Computed values

[HSE06 on r2SCAN geometries] amorphous 1:3:6 indium-gallium-zinc oxide, Zn atom (bonded to 4 O; to 5 O without the defect; 3.75 Å from the defect) at interstitial H (charge -1; as a hydroxyl; nearest metals Zn at 2.6 Å, Zn at 2.7 Å, Zn at 2.9 Å, Ga at 3.0 Å and In at 3.2 Å) (remark: such values missed their lab check; a learned potential made the glass; it may ionize in a larger cell; metals trap two of the electrons, and in HSE06 such forms are almost never as stable as charge +1): ⁶⁷Zn C_Q = 16.5 MHz
[DFT-r2SCAN] amorphous indium zinc oxide with an atomic In:Zn ratio of 1:3, Zn atom (bonded to 4 O; 2.97 Å from the defect) at interstitial H (charge -1; as a hydroxyl; nearest metals Zn at 2.4 Å, Zn at 2.4 Å, Zn at 2.7 Å, Zn at 2.8 Å and Zn at 2.9 Å) (remark: such values missed their lab check; a learned potential made the glass; it may ionize in a larger cell; metals trap two of the electrons, and in HSE06 such forms are almost never as stable as charge +1; includes a lasting rearrangement of the glass): ⁶⁷Zn C_Q = -15.8 MHz, ηQ = 0.64
[DFT-r2SCAN] amorphous In-Zn oxide (In:Zn = 1:5), Zn atom (bonded to 4 O; 3.90 Å from the defect) at interstitial H (charge -1; as H on metal; nearest metals Zn at 1.7 Å, Zn at 1.7 Å, Zn at 2.9 Å, Zn at 3.1 Å and Zn at 3.2 Å) (remark: such values missed their lab check; a learned potential made the glass; usually not the lowest form at this charge): ⁶⁷Zn C_Q = -25.8 MHz, ηQ = 0.80
[HSE06 on r2SCAN geometries] amorphous gallium zinc oxide with an atomic Ga:Zn ratio of 1:2, Zn atom (bonded to 4 O; 3.61 Å from the defect) at an O vacancy (charge +2; the missing O was bonded to 1 Ga and 3 Zn; nearest metals Zn at 2.3 Å, Zn at 2.4 Å, Zn at 2.7 Å, Ga at 3.0 Å and Ga at 3.5 Å) (remark: such values missed their lab check; a learned potential made the glass): ⁶⁷Zn C_Q = 3.3 MHz
[LAK on r2SCAN geometries] amorphous gallium zinc oxide with an atomic Ga:Zn ratio of 1:5, Zn atom (bonded to 3 O; 3.92 Å from the defect) at an O vacancy (charge 0; the missing O was bonded to 1 Ga and 3 Zn; nearest metals Zn at 1.6 Å, Ga at 1.6 Å, Zn at 2.4 Å, Zn at 2.4 Å and Ga at 3.2 Å) (remark: such values missed their lab check; a learned potential made the glass): ⁶⁷Zn C_Q = 58.8 MHz
[DFT-r2SCAN] amorphous 1:2:1 indium-gallium-zinc oxide, Zn atom (bonded to 4 O; to 5 O without the defect; 2.46 Å from the defect) at an O vacancy (charge +2; the missing O was bonded to 2 Ga and 2 Zn; nearest metals Ga at 2.1 Å, Zn at 2.2 Å, Zn at 2.5 Å, Ga at 2.6 Å and Ga at 3.4 Å) (remark: such values missed their lab check; a learned potential made the glass): ⁶⁷Zn C_Q = 20.9 MHz, ηQ = 0.22
[DFT-r2SCAN] amorphous 5:1:3 indium-gallium-zinc oxide, Zn atom (bonded to 4 O at 1.91 to 2.02 Å), defect-free quenched configuration #5 (remark: such values missed their lab check; a learned potential made the glass): ⁶⁷Zn C_Q = 10.1 MHz, ηQ = 0.68
[HSE06 on r2SCAN geometries] amorphous InGaZnO4, Zn atom (bonded to 4 O; 3.90 Å from the defect) at interstitial H (charge +1; as a hydroxyl; nearest metals Zn at 2.6 Å, In at 2.6 Å, Ga at 2.6 Å, In at 2.7 Å and Zn at 2.8 Å) (remark: such values missed their lab check; a learned potential made the glass; includes a lasting rearrangement of the glass; the sign means little, as η is near 1): ⁶⁷Zn C_Q = 25.5 MHz
[DFT-r2SCAN] amorphous indium zinc oxide with an atomic In:Zn ratio of 1:2, Zn atom (bonded to 4 O; 3.98 Å from the defect) at an O vacancy holding two H (charge +2; as one H on metal and a hydroxyl; the missing O was bonded to 2 In and 1 Zn; nearest metals Zn at 1.9 Å, In at 2.0 Å, In at 2.0 Å, In at 3.2 Å and Zn at 3.9 Å) (remark: such values missed their lab check; a learned potential made the glass): ⁶⁷Zn C_Q = -17.6 MHz, ηQ = 0.26
[HSE06 on r2SCAN geometries] amorphous 2:1:3 indium-gallium-zinc oxide, Zn atom (bonded to 5 O; 3.18 Å from the defect) at an O vacancy holding one H (charge +1; as H on metal; the missing O was bonded to 2 In and 1 Ga; nearest metals In at 2.1 Å, In at 2.3 Å, Ga at 2.7 Å, Zn at 3.0 Å and Ga at 3.2 Å) (remark: such values missed their lab check; a learned potential made the glass; includes a lasting rearrangement of the glass): ⁶⁷Zn C_Q = 25.2 MHz
[LAK on r2SCAN geometries] amorphous 1:1:4 indium-gallium-zinc oxide, Zn atom (bonded to 4 O; 3.11 Å from the defect) at an O vacancy holding one H (charge +1; as H on metal; the missing O was bonded to 1 Ga and 2 Zn; nearest metals Ga at 1.8 Å, Zn at 2.1 Å, Zn at 2.8 Å, Zn at 3.2 Å and Zn at 3.3 Å) (remark: such values missed their lab check; a learned potential made the glass): ⁶⁷Zn C_Q = 44.4 MHz
[LAK on r2SCAN geometries] amorphous gallium zinc oxide with an atomic Ga:Zn ratio of 1:1, Zn atom (bonded to 3 O; to 4 O without the defect; 1.69 Å from the defect) at an O vacancy with one H 2.4 Å away (charge -1; as H on metal; the missing O was bonded to 1 Ga and 2 Zn; the metals nearest to the vacant site are Ga at 1.4 Å, Zn at 1.6 Å, Zn at 1.7 Å, Ga at 3.3 Å and Ga at 3.4 Å) (remark: such values missed their lab check; a learned potential made the glass; metals trap two of the electrons): ⁶⁷Zn C_Q = -18.4 MHz
[DFT-r2SCAN] amorphous 1:4:1 indium-gallium-zinc oxide, Zn atom (bonded to 4 O; 2.36 Å from the defect) at interstitial H (charge -1; as a hydroxyl; nearest metals Zn at 2.4 Å, Ga at 2.4 Å, Ga at 2.4 Å, Ga at 2.5 Å and Ga at 2.7 Å) (remark: such values missed their lab check; a learned potential made the glass; metals trap two of the electrons, and in HSE06 such forms are almost never as stable as charge +1; includes a lasting rearrangement of the glass): ⁶⁷Zn C_Q = 21.4 MHz, ηQ = 0.35
[HSE06 on r2SCAN geometries] amorphous 2:1:2 indium-gallium-zinc oxide, Zn atom (bonded to 4 O at 1.91 to 2.00 Å) (the higher in coupling of 2 such), defect-free quenched configuration #5 (remark: such values missed their lab check; a learned potential made the glass): ⁶⁷Zn C_Q = -19.1 MHz
[DFT-r2SCAN] amorphous indium zinc oxide with an atomic In:Zn ratio of 1:1, Zn atom (bonded to 4 O at 1.92 to 2.06 Å), defect-free quenched configuration #7 (remark: such values missed their lab check; a learned potential made the glass): ⁶⁷Zn C_Q = 21.2 MHz, ηQ = 0.54
[LAK on r2SCAN geometries] amorphous gallium zinc oxide with an atomic Ga:Zn ratio of 2:1, Zn atom (bonded to 4 O; 3.39 Å from the defect) at an O vacancy holding one H (charge +1; as H on metal; the missing O was bonded to 2 Ga and 1 Zn; nearest metals Ga at 1.6 Å, Zn at 1.9 Å, Ga at 2.1 Å, Zn at 3.4 Å and Zn at 3.7 Å) (remark: such values missed their lab check; a learned potential made the glass): ⁶⁷Zn C_Q = 39.2 MHz